silicon dangling bond with two O back-bonds and one Si back-bond near the SiO2/Si(111) interface, 1.4 Å into the amorphous SiO2 from interface 1, total charge 0, reaction: Si-H → bare Si + H in a nearby bond by r2SCAN + harmonic transition-state theory (remark: one path at one site in one model; only H's modes are counted, with one too many at the saddle; no tunnelling; the same calculation in HSE06 missed its lab check) -> H/D KIE for the forward step at 125 °C 1.3, H/D KIE for the forward step at 400 °C 1.1
single Bi adatom at an A step (with a square microfacet) of Os(0001) by transition-state theory on PBEsol with r2SCAN+rVV10's prefactor (remark: the same calculation in r2SCAN+rVV10 missed its lab check on barriers; only a scale, as the barrier is under 3 kT) -> single-path rate of terrace migration by hopping at 400 °C 7.7e+10 s⁻¹
near-interface Si dangling bond (back bonds: 2 Si, 1 O) in HfO2 on Si(001), 0.4 Å into the Si from interface 1, the upper (001) face of Si against HfO2, total charge +1, reaction: Si-H → bare Si + H in a nearby bond by HSE06 (remark: one path at one site in one model; this method missed its lab check) -> saddle-point energy vs. neutral passivated site plus a hole at EV of Si 2.50 eV, final-state energy relative to the neutral passivated site and a hole at the Si valence-band maximum 1.60 eV
monoclinic gallium(III) oxide, Pb atom occupying a Ga lattice site (Pb_Ga), charge state +1, on the octahedral gallium site by r²SCAN -> Pb-O bond length (3 nearest O atoms) 2.11 angstrom, k_stretch(Pb–O) for the 3 nearest O atoms 10.4 eV/Å², interatomic distance r(Pb–O) to the 4th closest O atom 2.17 angstrom, Pb–O stretching force constant for the 4th nearest O atom 7.3 eV/Å², d(Pb–O) for the 5th–6th nearest O atoms 2.21 angstrom, radial spring constant between lead and the 5th to 6th closest oxygen atoms 5.7 eV/Å²